crystal & space group & theory & atomization energy per atom [eV atom⁻¹] \\
\hline
monoclinic Na2Zn3(SeO3)4 & C2/c & r2SCAN+rVV10 & 3.84 \\